We ran scalar-relativistic PBE0 on an isolated neutral Br–Nb atom pair (lowest electronic state found, classical scattering by the repulsive part of the potential, by centre-of-mass energy) (remark: not checked against measurements) and found that its transport cross section at 100 eV is 4.77 Å², its transport cross section at 300 eV is 2.96 Å², its transport cross section at 1000 eV is 1.55 Å² and its transport cross section at 3000 eV is 0.821 Å². When an isolated pair of neutral B and Hf atoms (lowest electronic state found, classical scattering by the repulsive part of the potential, by centre-of-mass energy) is calculated with scalar-relativistic CCSD(T) (remark: not checked against measurements; less sure, as one determinant describes the pair poorly), the transport cross section at 100 eV is 2.48 Å², the transport cross section at 300 eV is 1.45 Å², the transport cross section at 1000 eV is 0.698 Å² and the transport cross section at 3000 eV is 0.318 Å². We ran scalar-relativistic LDA on an isolated neutral Ba–Lu atom pair (lowest electronic state found, classical scattering by the repulsive part of the potential, by centre-of-mass energy) (remark: not checked against measurements) and found that its transport cross section at 100 eV is 5.74 Å², its transport cross section at 300 eV is 3.66 Å², its transport cross section at 1000 eV is 2.09 Å² and its transport cross section at 3000 eV is 1.18 Å². When an isolated neutral Ru–Au atom pair (lowest electronic state found, classical scattering by the repulsive part of the potential, by centre-of-mass energy) is calculated with scalar-relativistic r²SCAN (remark: not checked against measurements), the transport cross section at 100 eV is 5.20 Å², the transport cross section at 300 eV is 3.44 Å², the transport cross section at 1000 eV is 2.04 Å² and the transport cross section at 3000 eV is 1.16 Å². We ran scalar-relativistic PBE0 on an isolated neutral Mg–Cs atom pair (lowest electronic state found, classical scattering by the repulsive part of the potential, by centre-of-mass energy) (remark: not checked against measurements) and found that its transport cross section at 100 eV is 4.35 Å², its transport cross section at 300 eV is 2.40 Å², its transport cross section at 1000 eV is 1.19 Å² and its transport cross section at 3000 eV is 0.556 Å². When an isolated neutral Ru–Xe atom pair (lowest electronic state found, classical scattering by the repulsive part of the potential, by centre-of-mass energy) is calculated with scalar-relativistic LDA (remark: not checked against measurements), the transport cross section at 100 eV is 5.41 Å², the transport cross section at 300 eV is 3.52 Å², the transport cross section at 1000 eV is 1.96 Å² and the transport cross section at 3000 eV is 1.07 Å². When an isolated neutral V–Zn atom pair (lowest electronic state found, classical scattering by the repulsive part of the potential, by centre-of-mass energy) is calculated with scalar-relativistic r²SCAN (remark: not checked against measurements), the transport cross section at 100 eV is 3.44 Å², the transport cross section at 300 eV is 2.05 Å², the transport cross section at 1000 eV is 1.06 Å² and the transport cross section at 3000 eV is 0.554 Å². We ran scalar-relativistic r²SCAN on an isolated neutral Ar–W atom pair (lowest electronic state found, classical scattering by the repulsive part of the potential, by centre-of-mass energy) (remark: not checked against measurements) and found that its transport cross section at 100 eV is 4.29 Å², its transport cross section at 300 eV is 2.62 Å², its transport cross section at 1000 eV is 1.41 Å² and its transport cross section at 3000 eV is 0.725 Å². When an isolated neutral Li–Ta atom pair (lowest electronic state found, classical scattering by the repulsive part of the potential, by centre-of-mass energy) is calculated with scalar-relativistic CCSD(T) (remark: not checked against measurements), the transport cross section at 100 eV is 2.10 Å², the transport cross section at 300 eV is 1.13 Å², the transport cross section at 1000 eV is 0.510 Å² and the transport cross section at 3000 eV is 0.216 Å². We ran scalar-relativistic r²SCAN on an isolated neutral V–Ir atom pair (lowest electronic state found, classical scattering by the repulsive part of the potential, by centre-of-mass energy) (remark: not checked against measurements) and found that its transport cross section at 100 eV is 3.96 Å², its transport cross section at 300 eV is 2.64 Å², its transport cross section at 1000 eV is 1.54 Å² and its transport cross section at 3000 eV is 0.839 Å². We ran scalar-relativistic CCSD(T) on an isolated pair of neutral B and P atoms (lowest electronic state found, classical scattering by the repulsive part of the potential, by centre-of-mass energy) (remark: not checked against measurements; less sure, as one determinant describes the pair poorly) and found that its transport cross section at 3000 eV is 0.122 Å². We ran scalar-relativistic MP2 on an isolated neutral Rb–Pt atom pair (lowest electronic state found, classical scattering by the repulsive part of the potential, by centre-of-mass energy) (remark: not checked against measurements) and found that its transport cross section at 100 eV is 4.98 Å², its transport cross section at 300 eV is 3.30 Å², its transport cross section at 1000 eV is 1.91 Å² and its transport cross section at 3000 eV is 1.05 Å². We ran scalar-relativistic r²SCAN on an isolated neutral Si–Ag atom pair (lowest electronic state found, classical scattering by the repulsive part of the potential, by centre-of-mass energy) (remark: not checked against measurements) and found that its transport cross section at 100 eV is 3.65 Å², its transport cross section at 300 eV is 2.29 Å², its transport cross section at 1000 eV is 1.17 Å² and its transport cross section at 3000 eV is 0.560 Å². We ran scalar-relativistic LDA on an isolated neutral Pd–Hf atom pair (lowest electronic state found, classical scattering by the repulsive part of the potential, by centre-of-mass energy) (remark: not checked against measurements) and found that its transport cross section at 100 eV is 4.77 Å², its transport cross section at 300 eV is 3.22 Å², its transport cross section at 1000 eV is 1.92 Å² and its transport cross section at 3000 eV is 1.09 Å². When an isolated neutral Na–Sr atom pair (lowest electronic state found, classical scattering by the repulsive part of the potential, by centre-of-mass energy) is calculated with scalar-relativistic CCSD(T) (remark: not checked against measurements), the transport cross section at 100 eV is 3.50 Å², the transport cross section at 300 eV is 1.90 Å², the transport cross section at 1000 eV is 0.936 Å² and the transport cross section at 3000 eV is 0.423 Å². We ran scalar-relativistic Hartree-Fock on an isolated neutral Cl–Mn atom pair (lowest electronic state found, classical scattering by the repulsive part of the potential, by centre-of-mass energy) (remark: not checked against measurements) and found that its transport cross section at 100 eV is 3.25 Å², its transport cross section at 300 eV is 1.86 Å², its transport cross section at 1000 eV is 0.928 Å² and its transport cross section at 3000 eV is 0.429 Å². When an isolated neutral S–Nb atom pair (lowest electronic state found, classical scattering by the repulsive part of the potential, by centre-of-mass energy) is calculated with scalar-relativistic CCSD(T) (remark: not checked against measurements), the transport cross section at 100 eV is 3.89 Å², the transport cross section at 300 eV is 2.38 Å², the transport cross section at 1000 eV is 1.17 Å² and the transport cross section at 3000 eV is 0.563 Å². We ran scalar-relativistic LDA on an isolated neutral Pt–Pb atom pair (lowest electronic state found, classical scattering by the repulsive part of the potential, by centre-of-mass energy) (remark: not checked against measurements) and found that its transport cross section at 100 eV is 6.03 Å², its transport cross section at 300 eV is 4.06 Å², its transport cross section at 1000 eV is 2.40 Å² and its transport cross section at 3000 eV is 1.39 Å². When an isolated neutral Se–Y atom pair (lowest electronic state found, classical scattering by the repulsive part of the potential, by centre-of-mass energy) is calculated with scalar-relativistic Hartree-Fock (remark: not checked against measurements), the transport cross section at 100 eV is 4.83 Å², the transport cross section at 300 eV is 2.89 Å², the transport cross section at 1000 eV is 1.50 Å² and the transport cross section at 3000 eV is 0.796 Å². We ran scalar-relativistic MP2 on an isolated neutral Zr–Re atom pair (lowest electronic state found, classical scattering by the repulsive part of the potential, by centre-of-mass energy) (remark: not checked against measurements; far from CCSD(T), as second order isn't enough) and found that its transport cross section at 100 eV is 4.70 Å², its transport cross section at 300 eV is 3.21 Å² and its transport cross section at 1000 eV is 1.90 Å². When an isolated pair of neutral K and Nb atoms (lowest electronic state found, classical scattering by the repulsive part of the potential, by centre-of-mass energy) is calculated with scalar-relativistic r²SCAN (remark: not checked against measurements), the transport cross section at 100 eV is 4.16 Å², the transport cross section at 300 eV is 2.49 Å², the transport cross section at 1000 eV is 1.28 Å² and the transport cross section at 3000 eV is 0.614 Å². When an isolated pair of neutral Si and Sc atoms (lowest electronic state found, classical scattering by the repulsive part of the potential, by centre-of-mass energy) is calculated with scalar-relativistic Hartree-Fock (remark: not checked against measurements), the transport cross section at 100 eV is 3.33 Å², the transport cross section at 300 eV is 1.86 Å², the transport cross section at 1000 eV is 0.803 Å² and the transport cross section at 3000 eV is 0.352 Å².